Calculated properties

Silicon-site gold in β-silicon nitride (charge +1, spin 1, about C1 symmetry, nucleus: N with 3 Si at 1.76 to 1.77 Å, 2.5 Å from the atom with the most spin) was studied in DFT-HSE06, where its ¹⁴N isotropic hyperfine coupling constant equals 7.81 MHz, its ¹⁴N anisotropic hyperfine constant b (A∥ = a + 2b) equals 6.30 MHz, its CQ(¹⁴N) equals -0.55 MHz, its quadrupole asymmetry parameter equals 0.16, its site spin magnetisation (Voronoi-cell integration) equals 0.229 electrons and its site-projected net spin of s character (PAW sphere) equals 0.009 electrons.